* trigonal AuCoIn3 (P3m1): r²SCAN unit cell dimension a 4.517 Å, c 5.527 Å
* FeNiSe4 (C2/m): rMS-RPBEl D(E) averaged from about 0.2 eV below to about 0.2 eV above E_F 0.521 states/eV per atom, spin polarization near the Fermi level -42.07 %, maximum spin magnetic moment on a single atom 1.426 μ_B